Calculated properties

Q: What does r2SCAN, for the best-conducting or the mean polarisation give for PtInAl (R-3m) (remark: above a zero of ε1 at 2.76 eV that is too damped to count)?
A: The lowest plasmon energy (best-conducting or mean polarization) is 14.67 eV.

Task: estimate the r2SCAN+rVV10, for the best-conducting or the mean polarisation result for YAlC (Cmcm).
Answer: lowest plasmon energy (best-conducting or mean polarization) 16.76 eV